With RPBE ΔSCF on r2SCAN+rVV10 geometries, we obtain for a C atom (bonded to 3 H and C) of intact adsorbed Si(nPr)(OMe)3 on uncovered (0001) face of ruthenium (coverage 0.63 × 10¹⁴ cm⁻²) (remark: not checked against measurements) a core-level C 1s binding-energy shift (relative to C bonded to 3 H and C in gaseous Si(nPr)(OMe)3, after adding the adsorbate-free surface's work function) of -0.99 eV.
With r2SCAN ΔSCF on r2SCAN+rVV10 geometries, we obtain for a C atom (bonded to 2 H and 2 C; one of 2 alike) of intact adsorbed Ru(EtCp)2 on bare monoclinic HfO2(001) (coverage 0.95 per nm²) (remark: not checked against measurements; the surface is metastable, as it has a lower form; partly dissociated, with a bond stretched by over 18%; a bond of the surface opens) a core-level C 1s binding-energy shift (relative to C bonded to 2 H and 2 C in gaseous Ru(EtCp)2) of -0.06 eV, an initial-state part of the C 1s shift (relative to C bonded to 2 H and 2 C in gaseous Ru(EtCp)2) of 0.92 eV and a final-state (screening) part of the C 1s shift (relative to C bonded to 2 H and 2 C in gaseous Ru(EtCp)2) of -0.98 eV.